First-principles data

crystal, symmetry, method, result
Rh6In2Sn3B2, "P-62m, no. 189", DFT-r2SCAN, root mean square Fermi velocity 5.21 10⁵ m/s
Zn2(TeO3)Cl2, "P2_1/m, no. 11", DFT-HSE06, calculated E_gap 4.1 eV
TlSH, "P2_1/m, no. 11", r2SCAN+rVV10, heat of formation -0.3 eV per atom
KMn4As3, "R-3m, no. 166", r2SCAN+rVV10, total magnetic moment per atom 0.0 Bohr magnetons per atom